Computed values

Ba2 Ge1 Te4 (P21/m) | DFT-PBEsol (remark: doubtful) | electron band mass: 0.55 mₑ
MgAs4 (P21/c) | r²SCAN+rVV10 | electron band mass: 0.31 mₑ
Br5 In1 K4 (I4/m) | DFT-PBEsol | electron band mass: 0.49 mₑ
Bi1 H1 O6 Se2 (Cmc21) | HSE12 | electron band mass: 0.85 mₑ
Br6 Na1 Ta1 (C2/m) | rVV10 (remark: doubtful) | electron band mass: 1.18 mₑ
beta-As2Te3 (R-3m), atomically thin sheet, 1 layer | PBEsol+D3 | electron band mass: 0.06 mₑ
Bi2 Sb4 Se1 Te8 (Cm), atomically thin sheet, 2 layers | rev-vdW-DF2 | electron band mass: 0.09 mₑ
Bi1 O1 Sb1 Sr4 (Cmcm) | DFT-PBEsol | electron band mass: 0.19 mₑ
ordered BaN3Br0.5Cl0.5 (Pm) | LAK | electron band mass: 0.94 mₑ
BiSb3SeTe5 (Cm) | r²SCAN+D4 | electron band mass: 0.14 mₑ
ordered In0.5Al0.5As0.25Sb0.75 (P1) | r²SCAN+SOC | electron band mass: 0.07 mₑ
Ca2AlBiO6 (P21/c) | DFT (LDA) | electron band mass: 0.69 mₑ
ordered Sn0.5Ge0.5S0.5Se1.5 (P21/m) | OFR2 | electron band mass: 0.41 mₑ
Ba3 Bi4 Sc2 (C2/m) | DFT (r2SCAN) | electron band mass: 1.21 mₑ
Sr2TeBr2 (R-3m) | TASK | electron band mass: 0.67 mₑ
Nb2 Pt1 S10 Sn2 (Cm) | rVV10 (remark: doubtful: the gap is so narrow that the bands may be inverted) | electron band mass: 0.63 mₑ
Cd1 Cl2 (R-3m), atomically thin sheet, 1 layer | r²SCAN+D3(BJ) | electron band mass: 0.47 mₑ
InSbSeTe2 (R-3m) | r²SCAN+D3(BJ) (remark: doubtful) | electron band mass: 0.22 mₑ
Mn1 O4 Pd1 (C2/m), atomically thin sheet, 1 layer | DFT (r2SCAN) (remark: not the ground state; doubtful) | electron band mass: 1.53 mₑ
Cd3 S3 Se2 Te1 Zn3 (Cm) | DFT (r2SCAN) | electron band mass: 0.13 mₑ
Mo3 S2 Se4 (Cm), atomically thin sheet, 2 layers | r²SCAN+D3(BJ) | electron band mass: 0.50 mₑ
ordered In0.75Ga0.25Se (Cm), atomically thin sheet, 2 layers | DFT (LDA) | electron band mass: 0.14 mₑ
Br6 Cs2 I3 Rb1 (C2/m) | PBEsol+D3(BJ) | electron band mass: 0.72 mₑ
K2CaSn2S4 (C2/m) | optPBE-vdW | electron band mass: 0.47 mₑ
Ag2Cd3HgAl2S8 (Pm) | DFT (r2SCAN) | electron band mass: 0.20 mₑ
ordered Cd0.25Zn0.75S0.5Te0.5 (P3m1) | DFT-PBEsol | electron band mass: 0.10 mₑ
Cu2 In1 S6 Sn2 Y1 (C2) | SOGGA11 | electron band mass: 0.46 mₑ
Se1 Te2 (R3m) | DFT (LDA) (remark: doubtful: the gap is so narrow that the bands may be inverted) | electron band mass: 0.11 mₑ
Bi5 S1 Sb1 Te8 (Cm) | rev-vdW-DF2 | electron band mass: 0.13 mₑ
rhombohedral perovskite KNbO3 | DFT-PBEsol | electron band mass: 0.67 mₑ
Ge1 In1 Te3 (P-31m) | r²SCAN+rVV10 | electron band mass: 0.38 mₑ
Ga2 P4 Sr3 (C2/c) | DFT-PBEsol | electron band mass: 0.36 mₑ